r²SCAN+rVV10//rev-vdW-DF2 run on NH3 coadsorbed with EtCp on Ir(211) (EtCp preadsorbed at 1.6 nm⁻²), 1.82 nm² cell (remark: the same calculation in rev-vdW-DF2 missed its lab check on clean surfaces; the clean surface's cell may differ in width) finished: change in adsorption energy relative to the clean surface (positive = weaker binding) = 0.34 eV
harmonic transition-state theory on rev-vdW-DF2 run on reaction Ti(CH3)Cl3* + AlH3* → Ti(CH3)Cl2* + AlH3Cl* on the Al-terminated Al3Ti(110) surface (remark: this method missed its lab check on barriers) finished: log₁₀(k_1/s⁻¹), forward step, per site with θ = 1 for each adsorbed reactant, T = 200 °C = 5.7, log₁₀(k_1/s⁻¹), forward step, per site with θ = 1 for each adsorbed reactant, T = 300 °C = 7.0, log₁₀(k_1/s⁻¹), forward step, per site with θ = 1 for each adsorbed reactant, T = 400 °C = 7.9, log10 of the site-normalized backward rate constant in s⁻¹ at unit coverages, 300 °C = 8.2
RPBE on r²SCAN geometries run on In on Ti's site in amorphous Ti42C17N41, mean over sites (remark: not checked against measurements; a learned potential made the glass; some hops differ from the host atom's; sites were chosen for an easy hop of the host's atom) finished: defect-pair binding energy with a neighbouring V_Ti (positive: attractive, negative: repulsive) = 0.47 eV
r²SCAN+rVV10 run on hydroxylated hexagonal La2O3(0001), with 10.0 OH per nm², band of the La-O stretch of OH bonded to two La and Mo (mixed with the antisymmetric La-O stretch of O bonded to three La and Mo; one mode per cell) at the reacting site after the step O-H* + MoO2Cl2 → O-MoO2Cl* + HCl, 1.2 nm² cell (remark: one of several forms of this termination; the product may have lower forms) finished: mean length of the bonds involved in the stretch = 2.602 Å, longitudinal Cartesian force constant between the bonded atoms = 1.6 eV/Å², band composition (share of the assigned motion) = 36 %
ωB97M-V//ωB97X-D3(BJ) run on gaseous WCl5(py), name: pentachloro(pyridine)tungsten finished: energy change on structural relaxation of the cation after vertical ionization = -0.21 eV, anion energy change on optimisation from the neutral molecule's geometry = -0.31 eV
PBEsol on HSE06 geometries run on 4H-CSi in P6_3mc, Au interstitial, 4H polytype, charge +2, spin 1/2, about Cs symmetry, nucleus: Si with 4 C at 1.83 to 1.90 Å, 1.83 Å from the atom with the most spin finished: site spin magnetisation (Voronoi-cell integration) = 0.013 electrons
RPBE ΔSCF on r²SCAN+rVV10 geometries run on (2×2)-O_hcp/Ru(0001) at θ_O = 0.25, C atom (bonded to 3 H and Al) of intact adsorbed AlMeCl2, coverage 0.99 per nm² (remark: not checked against measurements; the hole is probably overscreened in this small cell) finished: core-level C 1s binding-energy shift (relative to C bonded to 3 H and Al in gaseous AlMeCl2, after adding the adsorbate-free surface's work function) = -1.48 eV
PBEsol on r²SCAN geometries run on CoSi2 in Fm-3m, Co-site Zn, rich limits set by the pure elements or spontaneous vacancies, ignoring other compounds (remark: not checked against measurements) finished: solution energy of Zn under Co-rich conditions, relative to bulk Zn = 2.26 eV, solution energy of Zn under Si-rich conditions, relative to bulk Zn = 0.52 eV
hybrid DFT (HSE06) run on H interstitial in amorphous In-Ge-O (In:Ge = 5:1), 155-atom sample no. 1, Fermi level at the conduction band minimum, against ½H2 (remark: a learned potential made the glass; not checked against measurements; the trap may ionise in a larger cell) finished: formation energy of the charge -1 defect at its most stable site as an OH group with two electrons trapped alongside = 0.39 eV
r²SCAN ΔSCF on r²SCAN+rVV10 geometries run on amorphous HfO2 with 6.7 OH groups/nm², Si atom (in CH3Cl2Si; bonded to C and 2 Cl, and to O of the surface) of reacted SiMeCl3 (split into CH3Cl2Si (on O) and Cl (on Hf)), coverage 0.84 per nm² (remark: not checked against measurements; one small patch, and a learned potential made the glass; other products may be lower) finished: core-level Si 2p3/2 binding-energy shift (relative to Si bonded to C and 3 Cl in gaseous SiMeCl3) = -1.87 eV, initial-state part of the Si 2p3/2 shift (relative to Si bonded to C and 3 Cl in gaseous SiMeCl3) = -0.96 eV, final-state (screening) part of the Si 2p3/2 shift (relative to Si bonded to C and 3 Cl in gaseous SiMeCl3) = -0.91 eV
ωB97X-D3(BJ) run on gas-phase TS for protolytic formation of Rh(CH3S)F5 from RhF6 and CH3SH with release of HF, quartet path, step 2 of 2 finished: H–F distance (bond formed in the reaction) = 0.98 Å, Mayer bond order for the hydrogen–fluorine bond established in the course of the reaction = 0.81
B3LYP-D4/C-PCM run on fourth transition state in the aqueous cleavage of the Si-N bond of SiF3-NHSiH3 (a cluster model of silicon nitride) by acid hydrolysis with H3O⁺, 2 further explicit waters, etchant at 1 mol/L, associative path; at this point: Si-O breaks and H transfer finished: length of the Si–N bond to the leaving group = 1.923 Å, abs(ν_imag) = 42 cm⁻¹
r²SCAN ΔSCF on HSE06 geometries run on simulation model 2 of a non-crystalline SiO2 layer over non-crystalline InGaZnO4, Zn atom (bonded to 4 O at 1.93 to 2.12 Å; 1.9 Å from the defect's centre; 2.1 Å into the amorphous InGaZnO4 from the interface) at N on O's site with added H (charge +5; spin moment 1 μB; 0.9 Å into the amorphous InGaZnO4 from the interface) in a stack (remark: atoms' shifts narrowly missed their lab check; one small model of the interface; the mean of any spin-split line; includes a wider rearrangement of the stack; an unsure alignment; atoms move off their sites) finished: Zn 2p core-electron binding energy shift (ΔCEBE), zeroed at the interior average of the amorphous InGaZnO4 film without the defect = 1.98 eV
r²SCAN+rVV10 run on bare Si(111) reconstructed 2×2 with adatoms and rest atoms, surface Si atom (bonded to 3 Si, and to In of the adsorbate; 1.1 Å below the adsorbate-free surface's top heavy atom) beside reacted InMe3 (split into CH3In (on Si) and 2 × CH3 (on Si)), coverage 0.65 per nm² (remark: the real surface's full reconstruction is left out; other products may be lower) finished: lower end of the Si–Si bond-length range = 2.36 Å, max. Si-Si bond distance = 2.38 Å, silicon–indium bond distance to the adsorbate = 2.66 Å
r²SCAN+rVV10 run on monoclinic ZrO2(001) hydroxylated to 7.5 bridging OH/nm², reaction O-AlMeCl* + H2O → O-AlCl(OH)* + CH4 (co-reactant's ligand exchange; following O-H* + AlMe2Cl → O-AlMeCl* + CH4; the grafted Al is bonded to two O and one OH of the surface), 1.07 nm² cell (remark: charges from the smooth valence density) finished: Bader charge Q_B (reacting Al, TS) = 2.48 e, Bader charge Q_B (reacting C, TS) = -0.60 e, Bader charge Q_B (reacting O, TS) = -1.35 e, Bader charge Q_B (reacting H, TS) = 0.50 e
r²SCAN+rVV10 on rescaled r²SCAN geometries run on Ni2Al3 in P-3m1, N trapped at a vacancy of Ni, N next to 4 Al, including the vacancy's formation, N taken from NH3 with release of H2, removed Ni referred to the pure element (remark: not checked against measurements) finished: solution energy E_sol excluding zero-point energy = 2.44 eV, solution energy including r2SCAN zero-point energy = 2.01 eV